Simulation summary

Task: estimate the HSE06 on r²SCAN geometries result for an In atom (with a share of the trapped electrons; neighbours O at 2.16, 2.23, 2.32 and 2.39 Å; nearest metal Ga at 3.30 Å; 3.45 Å from the defect) at interstitial H (charge -1; as a hydroxyl; nearest metals Ga at 2.4 Å, Ga at 2.5 Å, Ga at 2.7 Å, In at 2.8 Å and Ga at 2.9 Å) in non-crystalline InGaZnO4 (remark: such values missed their lab check, which had only other elements; a learned potential made the glass; it may ionize in a larger cell; metals trap two of the electrons, and in HSE06 such forms are almost never as stable as charge +1).
Answer: ¹¹⁵In NMR quadrupolar coupling parameter C_Q -240 MHz and η (EFG) 0.19

Q: What does HSE06 on r²SCAN geometries give for an In atom (bonded to 6 O; 2.85 Å from the defect) at interstitial H (charge +1; as a hydroxyl; nearest metals In at 2.7 Å, Ga at 2.7 Å, In at 2.7 Å, Ga at 2.8 Å and In at 2.9 Å) in amorphous indium gallium oxide with an atomic In:Ga ratio of 1:1 (remark: such values missed their lab check, which had only other elements; a learned potential made the glass; includes a lasting rearrangement of the glass)?
A: The ¹¹⁵In NMR quadrupolar coupling parameter C_Q is 208 MHz.

Q: What does HSE06 on r²SCAN geometries give for an In atom (bonded to 6 O at 2.08 to 2.30 Å) in amorphous 3:1:1 indium-gallium-zinc oxide (pristine, quenched model 3) (remark: such values missed their lab check, which had only other elements; a learned potential made the glass)?
A: The ¹¹⁵In NMR quadrupolar coupling parameter C_Q is -197 MHz.

Q: What does r²SCAN with semicore states give for an In atom (bonded to 5 O at 2.14 to 2.18 Å) in amorphous In-Ga oxide (In:Ga = 3:1) (defect-free, quenched sample 1) (remark: such values missed their lab check, which had only other elements; a learned potential made the glass)?
A: The ¹¹⁵In NMR quadrupolar coupling parameter C_Q is 253 MHz.

Q: What does LAK on r²SCAN geometries give for an In atom (bonded to 5 O; to 6 O without the defect; 2.73 Å from the defect) at an O vacancy holding one H (charge -1; as H on metal; the missing O was bonded to 3 In and 1 Zn; nearest metals Zn at 1.8 Å, In at 2.2 Å, In at 2.7 Å, In at 2.8 Å and In at 3.4 Å) in amorphous In-Ga-Zn oxide (In:Ga:Zn = 2:1:1) (remark: such values missed their lab check, which had only other elements; a learned potential made the glass; it may ionize in a larger cell; metals trap two of the electrons, and in HSE06 such forms are almost never as stable as charge +1)?
A: The ¹¹⁵In NMR quadrupolar coupling parameter C_Q is -143 MHz.

Task: estimate the DFT (r2SCAN) result for an In atom (neighbours O at 2.08, 2.13, 2.15, 2.18 and 2.20 Å; nearest metal In at 3.25 Å; 2.57 Å from the defect) at interstitial H (charge +1; as a hydroxyl; nearest metals In at 2.6 Å, In at 2.6 Å, In at 2.7 Å, In at 3.1 Å and In at 3.3 Å) in non-crystalline In2O3 (remark: such values missed their lab check, which had only other elements; a learned potential made the glass).
Answer: ¹¹⁵In NMR quadrupolar coupling parameter C_Q 277 MHz and η (EFG) 0.35

Q: What does LAK on r²SCAN geometries give for an In atom (bonded to 5 O; 2.12 Å from the defect) at an O vacancy (charge +2; the missing O was bonded to 1 In and 3 Zn; nearest metals In at 2.1 Å, Zn at 2.3 Å, Zn at 2.5 Å, Zn at 2.8 Å and Ga at 3.4 Å) in amorphous 1:1:2 indium-gallium-zinc oxide (remark: such values missed their lab check, which had only other elements; a learned potential made the glass)?
A: The ¹¹⁵In NMR quadrupolar coupling parameter C_Q is 281 MHz.

Q: What does r²SCAN with semicore states give for an In atom (bonded to 5 O at 2.10 to 2.22 Å) in amorphous 1:2:1 indium-gallium-zinc oxide (pristine, quenched model 2) (remark: such values missed their lab check, which had only other elements; a learned potential made the glass)?
A: The ¹¹⁵In NMR quadrupolar coupling parameter C_Q is -208 MHz.